DFT results

At the harmonic transition-state theory on RPBE//rev-vdW-DF2 level, the SiH₃Cl* → SiH₂Cl* + H* elementary reaction on Si-terminated MnP-type RhSi ((011) facet, axes b < a < c) with an F precoverage of 15.2 per nm² (surface cell area 1.58 nm²) (remark: the layer has a lower arrangement that the search missed; the surface itself rearranges; counts from the reactant's rearranged layer; the top may be too high, as its layer is in a higher form than the reactant's; may include a further rebuilding of the surface; the layer is metastable; a lower path, on which other bonds change too, may exist; only an estimate, as no saddle converged; may be too fast, as any rise to the separated fragments isn't counted; a reactant or product has no intact minimum) shows a base-10 logarithm of the reaction probability per incident gas molecule at 300 °C, if not blocked by the layer of -33.9.
According to r²SCAN+rVV10, a free-standing (11-20) film of 6 cation layers cut from α (corundum, R-3c) Al2O3 (indexed on a 4.8 × 4.8 × 13.0 Å cell, with 1 × (3 O replaced by 2 N) on each face per 36 Å² cell) (remark: not checked against measurements) has a mean surface M–(μ_3-N) bond distance of 1.88 Å, a mean Bader charge of 3-coordinate nitrogen at the surface of -2.34 e, a mean surface M–(μ_4-N) bond distance of 1.95 Å, a mean Bader charge of 4-coordinate nitrogen at the surface of -2.36 e, a mean surface M–(μ_3-O) bond distance of 1.87 Å and a mean Bader charge of 3-coordinate oxygen at the surface of -1.67 e.
At the r²SCAN on r²SCAN+rVV10 geometries level, an F atom (in ClF2; bonded to Cl, and to Zn of the surface) of reacted ClF3 (split into ClF2 (on O and Zn) and F (on Zn)) on hydroxylated wurtzite ZnO(0001) (5.6 bridging OH/nm²) (surface coverage 0.92 nm⁻²) (remark: the slab has an unscreened polarization field; other products may be lower; less sure, as electrons probably drifted into a level that the hole pulls down) shows a Bader charge on F in the core-hole state, including the charge of the hole of -0.01 e and an adsorbate Bader electron gain in the core-hole state (overstates charge transfer) of 0.30.
At the DFT-PBEsol level, wurtzite-type GaN with magnesium substituted on 16.7% and tin on 16.7% of the cation sites (zero stress, single Ga₃₂Mg₈Sn₈N₄₈ SQS, lowest-energy unconstrained switching path found, 48 f.u. reversed) (remark: not checked against measurements) shows a switching barrier Eb of 96.5 meV per formula unit.
According to HSE06 + one-dimensional multiphonon theory, Mg on Si's site next to interstitial H in beta-Si3N4 [P63/m] (net spin 1 μB at charge 0 and 0 μB at charge -1, in a metastable form at charge -1) (remark: from an extrapolated curve; near or past the s-wave limit, so it only shows fast capture; such values missed their lab check badly, and real capture can be far faster) has a direct multiphonon hole capture cross-section at 300 K, charge state -1 of 1.5e-13 cm², a direct multiphonon hole capture cross-section at 150 K, charge state -1 of 2.9e-13 cm², a direct multiphonon hole capture cross-section at 450 K, charge state -1 of 9.5e-14 cm², a hole capture coefficient Cp at 300 K by direct multiphonon capture, initial charge state -1 of 1.7e-06 cm³/s and an activation energy of the hole capture cross section near 300 K for charge state -1 of -0.03 eV.
According to optB88-vdW//rev-vdW-DF2, CH2CCH adsorbed on Al-terminated Ni2Al3(10-11) (remark: the same calculation in rev-vdW-DF2 missed its lab check) has a formation energy referenced to gas-phase CH₄ and H₂ of 2.41 eV.
At the r²SCAN+rVV10 level, the reaction Hf-O + HBr → Hf-Br + H-O of one molecule with one Hf-O bond in glassy Hf₂Si₂O₅N₂ (at the bond site of the lowest-energy saddle point identified) (remark: barely checked against measurements; a learned potential made the glass; probably about 0.2 eV too low, to judge by coupled cluster on molecules; the search is unsure in glasses with a metal; the molecule may have easier ways to react; the attacked bond doesn't fully break) shows an energy barrier relative to the most stable pre-reaction complex at the bond of 0.14 eV.
According to rev-vdW-DF2, (CH₃)₂NNH₂ adsorbed at Ir(111) with 2.5 nm⁻² of pre-adsorbed Me-amd (1.61 nm² cell, Me-amd: N,N'-dimethylacetamidinate) (remark: this method missed its lab check on clean surfaces; the clean surface's cell may differ in width) has an adsorption energy difference from the bare surface (positive if weaker) of 0.81 eV.
At the optB88-vdW//rev-vdW-DF2 level, the reaction Ni(EtCp)2(g) + 11/2 [AlH(CH3)2]2(g) → NiAl3(s) + 2 Al(EtCp)(CH3)2(g) + 6 Al(CH3)3(g) + 11/2 H2(g) (remark: this method missed its lab check, putting depositions too far uphill) shows an electronic energy of reaction of 1.07 eV, a reaction Gibbs energy at 200 °C with all gaseous species at partial pressures of 1 bar of -3.94 eV, a reaction Gibbs energy at 300 °C with all gaseous species at partial pressures of 1 bar of -4.90 eV and a reaction Gibbs energy at 400 °C with all gaseous species at partial pressures of 1 bar of -5.86 eV.
According to r²SCAN+rVV10, the etch step (*Ge)GeF3 + *Ge-F → *Ge + *Ge + GeF4(g) (GeF4 leaving, with a neighbour's F; once the site has reacted with 2 F2) on slab of Ge(110) whose top-layer atoms are each capped with one F (1.36 nm² surface cell) has a zero-point correction to the activation barrier of -0.02 eV.
According to DFT-r2SCAN, Si on Ga's site with added H near the interface of Si3N4 on the polar faces of GaN (3.3 Å from the Si₃N₄/Ga-face GaN(0001) interface (interface 1), on the GaN side) (remark: one site in one model; the passivant doesn't stay bonded at the defect; not checked against measurements) has a binding energy relative to an isolated H atom (positive if bound) with the Fermi level at the valence band maximum of GaN of 2.80 eV and a H binding energy Eb (free-atom reference, positive if bound, EF at GaN midgap) of 1.62 eV.
At the TASK level, a Si dangling bond (backed by three Si, a centre of the Pb family) with added S near the interface of SiO2 on Si(001) (model 3) (0.9 Å into the Si from interface 1) (remark: one site in one model; shallow levels aren't counted; a lower structure may be missing; the passivant also bonds to other atoms; its rebonding leaves an atom further out short of a bond) shows a single stable charge state over the full range of EF in the Si gap of 0.00 e.
According to HISS, an O self-interstitial in A-lanthanum oxide (total magnetic moment 0 μB for q = 0 and 1 μB for q = -1, metastable configuration at q = -1) (remark: one charge is never the lowest (negative U); from an extrapolated curve; such values missed their lab check) has an E(q = -1, Req of q = 0) − E(q = -1, Req of q = -1) of 1.03 eV and a Huang-Rhys parameter for charge state -1, from the relaxed geometry of charge state 0 of 31.
According to harmonic transition-state theory on RPBE//rev-vdW-DF2, *Pt(CH₃)F₅ + *H → *PtF₅ + *CH₄ on Pt(111) (remark: the saddle is only one stage's, and another may be higher; DFT didn't follow the whole path) has a log10 of the forward rate constant in site⁻¹ s⁻¹ at 200 °C and unit coverages of -8.5, a log10 of the forward rate constant in site⁻¹ s⁻¹ at 300 °C and unit coverages of -4.8, a log10 of the forward rate constant in site⁻¹ s⁻¹ at 400 °C and unit coverages of -2.3 and a common logarithm of the rate constant of the back reaction in s⁻¹ per site, at 300 °C and unit coverages of -4.5.
According to DFT-HSE06, an O atom (bonded to 1 Al at 1.79 Å, 1 Ga at 1.80 Å and 1 In at 2.23 Å; 2.4 Å from the defect's centre; 0.4 Å into the amorphous InGaZnO4 from the interface) at an O vacancy (charge +2; 0.2 Å into the amorphous InGaZnO4 from the interface) in a stack of amorphous Al₂O₃ film on amorphous InGaZnO₄ (remark: one small model of the interface; includes a wider rearrangement of the stack) has a q_O (IAO, ground state) of -0.84 e.
At the r²SCAN+rVV10//rev-vdW-DF2 level, Al–(Me-amd) bond cleavage in Al(Me-amd)Cl₂* on Al-terminated NiAl(100), giving AlCl₂* + Me-amd* (Me-amd: N,N'-dimethylacetamidinate) (remark: the same calculation in rev-vdW-DF2 missed its lab check) shows a barrier height from the adsorbed reactant to the transition state of 0.82 eV and an energy of the activated complex relative to the reactant in the gas phase of -2.91 eV.
According to LC-ωPBE-D3(BJ)/SMD//B3LYP-D4, the reaction of the HF₂⁻ anion with SiF₃–N(CH₃)₂ (model compound for SiCN) that cleaves the Si–N linkage in water (3 extra explicit H2O, [etchant] = 1 M, associative pathway) (remark: this method missed its lab check) has a Gibbs free energy of the third intermediate (adduct) relative to the separated reactants at 25 °C of -107.1 kJ mol⁻¹, a TS4 Gibbs energy ΔG referenced to the separate reactants at 25 °C (Si–N bond rupture) of -43.7 kJ mol⁻¹ and a Gibbs free energy of the product complex relative to the separated reactants at 25 °C of -120.1 kJ mol⁻¹.
According to DFT-HSE06, a complex of a vacant O site and an interstitial H atom in zircon (ZrSiO₄) (charge 0, spin 1/2, about Cs symmetry, nucleus: Zr with 7 O at 2.14 to 2.29 Å, with the most spin) (remark: hardly checked against measurements for such a metal; this charge is never the stable one; much of the isotropic part may be the PAW potential's error; the isotropic part is numerically unsure by about 3 MHz; the orbital term is left out, and may be large; the isotropic part lacks core polarization) has a ⁹¹Zr Fermi contact term A_iso of 50.6 MHz.
According to PBEsol on r²SCAN+rVV10 geometries, a free-standing (100) film of 6 cation layers cut from non-polar orthorhombic (Pbcn) Hf0.5Zr0.5O2 (indexed on a 4.9 × 5.7 × 5.2 Å cell, Hf and Zr in alternate planes, with 1 × (O replaced by NH) on each face per 30 Å² cell) (remark: not checked against measurements) has a relative energy of the parent bulk polymorph, referenced to bulk monoclinic P21/c of 146.2 meV per cation.
According to r²SCAN + transition-state theory with r²SCAN vibrations, the Si vacancy on the Pd-terminated (112̄0) surface of Fe₂P-type Pd₂Si (unreconstructed surface, lowest-energy termination) (remark: this method missed its lab check on pure metals' adatoms; its lowest form is Pd vacancy plus Pd on Si's site; the vibrations may not be converged with the k-points; a lower path may exist; this ideal face wouldn't be stable in equilibrium; the crystal distorts easily, so it may depend on the cell; may be far off, as the crystal is nearly unstable) has a log10[Dd (cm²/s)] along [001] at T = 300 °C of -7.2, a log10 [δ_sD_s (cm³/s)] along [001], 100 °C, stoichiometric compound of -33.5, a log10 [δ_sD_s (cm³/s)] along [001], 300 °C, stoichiometric compound of -26.3 and a log10 [δ_sD_s (cm³/s)] along [001], 400 °C, stoichiometric compound of -24.2.
At the PBE0-D3(BJ)/SMD//B3LYP-D4 with no outer waters level, the aqueous conversion of [Ba(NH3)(H2O)8]²⁺ (capped square antiprismatic, singlet) to [Ba(NH3)(H2O)7]²⁺ (dodecahedral, singlet) (mass-balanced with liquid-phase water) (remark: not checked against measurements) shows a change in standard Gibbs free energy at 25 °C of -7.7 kJ mol⁻¹.
According to DFT-r2SCAN, an O atom (bonded to 3 In and 1 Zn at 1.94 to 2.42 Å) in amorphous In-Zn oxide (In:Zn = 1:1) (defect-free, quenched sample 5) (remark: such values missed their lab check; a learned potential made the glass) has a ¹⁷O quadrupolar coupling constant C_Q of 4.21 MHz and an EFG tensor asymmetry of 0.84.
At the B3LYP-D4/C-PCM level, the aqueous cleavage of the Ge-Ge bond of Ge(OGeH3)(GeH3)2-GeH3 (a cluster model of germanium under its native oxide) by HF (3 further explicit waters, etchant at 1 mol/L, direct path with no adduct) (remark: this method missed its lab check; ωB97M-V's barriers for Ge and SiGe are far above those from measured etch rates) shows a ΔG(lower → upper point) at T = 25 °C using the barrier-determining pair from ωB97M-V of 144.0 kJ mol⁻¹.
According to ωB97M-V//ωB97X-D3(BJ), gaseous Cu(hfac)2 (name: bis(hexafluoroacetylacetonato)copper) has a C 2p component of the MO emptied upon vertical ionization of 52 %, an O 2p component of the MO emptied upon vertical ionization of 41 % and an RMS radius of the orbital vacated by vertical ionization of 2.1 Å.
At the rev-vdW-DF2 with spin-orbit coupling level, a 6-layer stack of WSe2 in AbA BcB CaC BcB AbA BcB stacking (sites lettered from the bottom, anions in capitals) (remark: not checked against measurements) shows a projected weight of the highest-energy valence band state on layer 6 from the bottom of 1 %, a conduction band minimum at 0.56 of the way along Γ–K relative to the top vacuum level of -4.137 eV, a contribution of layer 1 from the bottom to the conduction band minimum of 5 %, a contribution of layer 2 from the bottom to the conduction band minimum of 10 %, a contribution of layer 3 from the bottom to the conduction band minimum of 14 % and a contribution of layer 4 from the bottom to the conduction band minimum of 26 %.
According to ωB97M-V/C-PCM//B3LYP-D4, the wet-etch step in which HCl in water breaks the Al-O bond of the Al₂O₃ cluster model Al(OH)₂(H₂O)-OAl(OH)₂(H₂O) (route starting with metal binding of the new group, in 1 M pre-associated etchant with 3 extra explicit solvent waters) (remark: this method missed its lab check; includes the metal's uptake of water; the metal may hold too few waters; forms with a further bridge, which can be much lower, were left out) has a ΔG‡(TS1) vs. separated reactants (Al–Cl formation + H transfer, 25 °C) of -45.5 kJ mol⁻¹, a Gibbs free energy change from the separated reactants to the bond-intact intermediate bearing a new non-water ligand on the metal center at 25 °C of -67.7 kJ mol⁻¹ and a Gibbs free energy of the product complex relative to the separated reactants at 25 °C of -44.1 kJ mol⁻¹.
According to LAK on r²SCAN geometries, a Ga atom (bonded to 5 O; 3.04 Å from the defect) at an O vacancy holding two H (charge +2; as one H on metal and a hydroxyl; the missing O was bonded to 3 Ga; nearest metals Ga at 1.6 Å, Ga at 2.6 Å, Ga at 3.0 Å, Ga at 3.3 Å and Ga at 3.3 Å) in amorphous Ga-Zn mixed oxide with a molar Ga-to-Zn ratio of 5:1 (remark: such values missed their lab check; a learned potential made the glass) has a ⁷¹Ga quadrupole coupling constant (C_Q) of -15.5 MHz.
According to RPBE//rev-vdW-DF2, Ni(dmap)2 adsorbed on Ni/Si-terminated NiSi(111) precovered with 3.9 I per nm² (1.54 nm² cell, dmap: 1-dimethylamino-2-propoxide) (remark: the same calculation in rev-vdW-DF2 missed its lab check on clean surfaces) has an adsorption energy (negative values indicate binding) of -1.04 eV.
At the TASK level, a V_N–2H complex near the interface of SiO₂ on the polar Al₀.₂₅Ga₀.₇₅N faces (in Al₀.₂₅Ga₀.₇₅N, 1.3 Å from the metal-polar Al₀.₂₅Ga₀.₇₅N(0001)/SiO₂ interface (no. 1)) (remark: one site in one model; shallow levels aren't counted; the passivant doesn't stay bonded at the defect; the defect moves or rebonds away from this site; includes a wider rearrangement of the stack; its depth differs with its charge) shows a charge state with minimum formation energy at the Al₀.₂₅Ga₀.₇₅N VBM of 3 e and a stable defect charge state at EF = EC of Al₀.₂₅Ga₀.₇₅N of -1 e.
At the r²SCAN+rVV10 level, the band of the O-C stretch of CH3 bonded to O (mixed with the rock of CH3 bonded to O; one mode per cell) at the reacting site after the step Si-H* + Hf(MeCp)2Me(OMe) → Si-Hf(MeCp)2(OMe)* + CH4 on Si(100)-(2×1) with the dangling bond of each dimer atom saturated by H (cell area 1.2 nm²) (remark: the product may have lower forms) shows a d_avg of the bonds involved in the stretching mode of 1.391 Å, a k∥ (Cartesian, interatomic, along the bond) of 23.0 eV/Å² and a contribution of the assigned motion to the band of 50 %.
According to r²SCAN+rVV10, a free-standing (110)-cut membrane of rutile-structured TiO₂ (P42/mnm) comprising 6 cationic layers (2×1, bare, 1 La for Ti and 1 interstitial H per cell (38 Å²), dopants in the middle layers of the film) (remark: not checked against measurements) has a mean change on doping in the bond vectors of cation layer 1, counted from the surface, mean of both faces of 0.04 Å, a mean change on doping in the bond vectors of cation layer 2, counted from the surface, mean of both faces of 0.10 Å and a mean change on doping in the bond vectors of cation layer 3, counted from the surface, mean of both faces of 0.30 Å.
According to RPBE on r²SCAN geometries, a Ca atom occupying a Co lattice site in CoSi₂ (cobalt disilicide) [Fm3̄m] (remark: not checked against measurements) has a solution energy of Ca relative to bulk Ca and bulk Co of 4.73 eV.